Simulation summary

Sc3BiSe4Te2 [Cm]; optB88-vdW (remark: doubtful: it includes the strain energy of another functional's geometry); formation energy: -1.27 eV/atom
Ti2Ge3C5 [#156]; LDA (remark: doubtful: it includes the strain energy of another functional's geometry); formation energy: 0.22 eV/atom
NbZrN [P4/nmm]; r2SCAN+SOC; formation energy: -0.89 eV/atom
ScZrO [P4/nmm]; PBEsol; formation energy: -2.03 eV/atom